DFT results

Ga vacancy with added H near the interface of amorphous Al2O3 on amorphous InGa3Zn2O8, within non-crystalline InGa3Zn2O8, 2.2 Å from interface no. 1 / HISS (remark: one site in one model; the defect moves or rebonds away from this site; includes a wider rearrangement of the stack; the same calculation in HSE06 missed its lab check) / (0/-2) charge transition level above the VBM of amorphous InGa3Zn2O8 2.09 eV
oxygen vacancy (V_O) close to the interface between amorphous HfO2 and amorphous InGa3Zn2O8, mixed Ga/In/Zn coordination (2/1/1), 1.7 Å inside a-InGa3Zn2O8 from interface 2 / HISS (remark: one site in one model; the glass itself may hold the carrier; a nearby site is lower; a lower state of another sort isn't counted; includes a wider rearrangement of the stack; not converged with the cell's size; a lower structure may be missing; the same calculation in HSE06 missed its lab check) / (+2/0) charge transition level above the VBM of amorphous InGa3Zn2O8 3.59 eV